Calculated properties

Compound  Space group  Case  Method  Result
WIr2  C2/m  -  vdW-DF3-opt1  density of states within about 0.4 eV of the Fermi level 0.826 states/eV per atom
Pd2AlGa  P4/mmm  2/2 SL  DFT-PBEsol  density of states within about 0.4 eV of the Fermi level 0.335 states/eV per atom; shear modulus (Hill average) 39.04 GPa; Young's modulus (Hill average) 108.5 GPa; Poisson's ratio (Hill average) 0.389; longitudinal speed of sound in a polycrystal 4.884 km/s; transverse speed of sound in a polycrystal 2.079 km/s